Crystal  Symmetry  System  Method  Remark  Result
body-centered cubic K  -  -  GGA-PBEsol  -  electronic density of states near the Fermi level (within about 0.2 eV) 0.727 states/eV per atom; Fermi velocity averaged over the Fermi surface 8.379 10⁵ m/s
AgCrSeTe  R3m  -  GGA-PBEsol  -  electronic density of states near the Fermi level (within about 0.2 eV) 0.436 states/eV per atom; Fermi velocity averaged over the Fermi surface 3.679 10⁵ m/s; spin polarization near the Fermi level 97.15 %; largest atomic spin magnetic moment 3.093 μB
AgAl$_{3}$  C2/m  -  GGA-PBE  -  electronic density of states near the Fermi level (within about 0.2 eV) 0.315 states/eV per atom
Fe$_{2}$B (101) surface  I4/mcm  4.7 Å film  DFT-LDA  -  electronic density of states near the Fermi level (within about 0.2 eV) 0.981 states/eV per atom; spin polarization near the Fermi level -34.40 %; largest atomic spin magnetic moment 2.233 μB
3R-NbS$_{2}$  -  2D sheet, 2 layers  DFT-LDA  -  electronic density of states near the Fermi level (within about 0.2 eV) 0.845 states/eV per atom
IrNiGe$_{2}$ (010) surface  P2$_{1}$/m  5.4 Å film  r²SCAN  -  electronic density of states near the Fermi level (within about 0.2 eV) 0.442 states/eV per atom
Pt2Ni3  -  (100) film, about 8 Å thick ({211} on the underlying cubic axes)  GGA-PBE  -  electronic density of states near the Fermi level (within about 0.2 eV) 1.659 states/eV per atom; spin polarization near the Fermi level -73.07 %; largest atomic spin magnetic moment 0.902 μB
Pt$_{2}$CuAl$_{6}$ (10$\bar{1}$0) surface  P$\bar{3}$m1  10.8 Å film  GGA-PBEsol  -  electronic density of states near the Fermi level (within about 0.2 eV) 0.412 states/eV per atom
NbTa (100) surface  Cmmm  9.8 Å film  GGA-PBEsol  -  electronic density of states near the Fermi level (within about 0.2 eV) 0.902 states/eV per atom
TiNbP$_{2}$  Imm2  -  GGA-PBE  -  electronic density of states near the Fermi level (within about 0.2 eV) 0.965 states/eV per atom; Fermi velocity averaged over the Fermi surface 1.998 10⁵ m/s; VRH shear modulus G 87.67 GPa; E$_{VRH}$ 222.4 GPa; Poisson's ratio (Voigt–Reuss–Hill average) 0.268; polycrystalline longitudinal sound velocity 7.206 km/s
MoAlB MAB phase  Cmcm  (001) surface, 7.7 Å film  GGA-PBE  -  electronic density of states near the Fermi level (within about 0.2 eV) 0.498 states/eV per atom
TaPbSe$_{2}$  P$\bar{6}$m2  -  GGA-PBE  -  electronic density of states near the Fermi level (within about 0.2 eV) 0.407 states/eV per atom; Fermi velocity averaged over the Fermi surface 5.256 10⁵ m/s
WMoSi$_{4}$  -  (100)-oriented film, about 8 Å thick ({001} on the underlying tetragonal axes)  r²SCAN  -  electronic density of states near the Fermi level (within about 0.2 eV) 0.415 states/eV per atom
FeSbO$_{4}$  -  (110)-oriented film, about 7 Å thick (on the ordered crystal's own axes), with Se for the outermost O  GGA-PBE  doubtful  electronic density of states near the Fermi level (within about 0.2 eV) 0.376 states/eV per atom; spin polarization near the Fermi level -78.32 %; largest atomic spin magnetic moment 3.766 μB
Hf$_{2}$ZrC$_{3}$ (001) surface  Immm  19.8 Å film  GGA-PBE  -  electronic density of states near the Fermi level (within about 0.2 eV) 0.268 states/eV per atom
Cu5Zn2  R-3m  (11-20) surface, 5.3 Å film  GGA-PBE  -  electronic density of states near the Fermi level (within about 0.2 eV) 0.320 states/eV per atom